DFT results

monoclinic LaTaO4 in P21/c | SevenNet-0 (machine-learned potential) | formation energy -3.30 eV per atom
IrPdSi₂ in Pmn2₁ | DFT-r2SCAN (remark: doubtful: it includes the strain energy of another functional's geometry) | formation energy -0.66 eV per atom
MgSiN₂ in R3m | DFT (LDA) | formation energy -1.13 eV per atom
Hf₃TiS₈ in P2/m | SevenNet-l3i5+D3(BJ) (machine-learned potential) | formation energy -1.62 eV per atom
AsSbSeTe2 in R3m | MACE-MPA-0+D3(BJ) (machine-learned potential) | formation energy -0.13 eV per atom
InGaSe₂ in R3m | MACE-MPA-0+D3(BJ) (machine-learned potential) | formation energy -0.53 eV per atom
BaCaTi2O6 in P4/mmm | DFT-r2SCAN (remark: doubtful: it includes the strain energy of another functional's geometry) | formation energy -3.41 eV per atom
Ni₂AgSn₂ in P3m1 | DFT-PBE | formation energy -0.07 eV per atom
HfWO₄ in I4̄m2 | DFT-PBEsol | formation energy -2.52 eV per atom
CrRuCN in R3m | SevenNet-0 (machine-learned potential) (remark: doubtful: it relaxed to a cell whose proportions differ from the given one's by over 8%) | formation energy 0.13 eV per atom
Zr3Se5Te in P3m1 | r2SCAN+D3(BJ) | formation energy -1.49 eV per atom
W₂MoReSe₈ in Pm | PBE+D3(BJ) | formation energy -0.45 eV per atom
MgNiO₂ in R3̄m | DFT-r2SCAN (remark: doubtful: it includes the strain energy of another functional's geometry) | formation energy -2.11 eV per atom
Ta₃SbSe₁₀ in P4mm | DFT (LDA) (remark: doubtful: it includes the strain energy of another functional's geometry) | formation energy -0.01 eV per atom
Sb₂Sr₂CaFe₂O₈ in I4/mmm | r2SCAN+rVV10 (remark: doubtful: it includes the strain energy of another functional's geometry) | formation energy -1.99 eV per atom
Ni₃Cu₃Sn₂ in Pm | DFT-PBEsol | formation energy -0.13 eV per atom
Ge₂ScGaTe₅ in P3m1 | DFT (LDA) | formation energy -0.42 eV per atom
CSiO4 in C2221 | DFT-PBEsol | formation energy -1.92 eV per atom
SrNbO₂Se in P4/mmm | PW91 (remark: doubtful: it includes the strain energy of another functional's geometry) | formation energy -2.12 eV per atom
Zn₄SnSiO₈ in I4̄ | DFT-PBEsol | formation energy -1.75 eV per atom
ZrTaSi₂ in P4/mmm | DFT-PBEsol | formation energy -0.40 eV per atom
Fe₃GeS₄O in P6̄m2 | DFT-PBEsol (remark: doubtful: it includes the strain energy of another functional's geometry) | formation energy -0.24 eV per atom
Al₂PAs in R3m | PBE+D4 | formation energy -0.51 eV per atom
InSbSeTe2 in Cm | r2SCAN+rVV10 (remark: doubtful: it includes the strain energy of another functional's geometry) | formation energy -0.29 eV per atom